[HSE06-D3(BJ)//r2SCAN+rVV10] OH-terminated amorphous SiO2 (4.1 OH nm⁻²), etch step (*O)2SiF2 + NH3(g) → (*O)SiF2(NH2) + *OH (NH3 breaking the Si-O back bond; once the site has reacted with 1 HF), at the Si that starts bonded to F at 1.57, F at 1.58, O at 1.59 and O at 1.61 Å, whose 1.59 Å bond breaks, 1.45 nm² cell (remark: one patch of a glass that a learned potential made; one site of one small amorphous model; other bonds change too; the surface is metastable, as it has a lower form): calculated gap of the thin slab with its surface states (with the products adsorbed) = 7.36 eV
[HSE06-D3(BJ)//r2SCAN+rVV10] Br-terminated Si(111) (one Br per surface Si atom), etch step (*Si)3SiBr + H2O(g) → (*Si)2SiBr(OH) + *SiH (H2O breaking the Si-Si back bond), 1.15 nm² cell (remark: its k-points omit Γ, so the gap may be too wide): calculated gap of the thin slab with its surface states (before the step) = 1.71 eV, highest occupied level of the slab (before the step, relative to vacuum) = -6.01 eV, lowest unoccupied level of the slab (before the step, relative to vacuum) = -4.29 eV, calculated gap of the thin slab with its surface states (at the transition state) = 1.35 eV, calculated gap of the thin slab with its surface states (with the products adsorbed) = 1.84 eV